Computed values

[r²SCAN] Pt3Ge2 (Pnma), interstitial C: binding energy of one added C atom = -3.12 eV, volume that one added C atom takes up = 7.8 Å³, change of the cell's net moment with one C atom added = 0.00 μB